formula & space group & experiment & theory & energy above hull (E$_{hull}$) [meV atom⁻¹] & crystal binding energy relative to isolated atoms [eV per atom] & D$_{calc}$ [g/cm³] \\
\hline
yttrium metaphosphate & Cc & - & r2SCAN & 12 & 5.79 & 2.82 \\
InF3 & R-3c & cohesive energy 4.31 eV per atom (heats of formation), density 4.39 g/cm³ (hexagonal, 298 K) & r2SCAN & 0.0 & 4.06 & 4.83 \\
magnesium hydrogen selenite & P2$_1$/c & - & r2SCAN & 0.0 & 3.91 & 3.51 \\
LiBa$_2$GaS$_4$ & P2$_1$/m & - & r²SCAN+rVV10 & 0.0 & 4.53 & 4.03 \\